Computed values

Sr2YTaO6 (space group P21/c)
functional: PBEsol
energy of formation: -3.26 eV/atom